DFT results

Within DFT-r2SCAN, a (110)-oriented TlBa4InTa2O12 surface (space group I41/a) is found to have a surface energy γ of 1.2 J/m².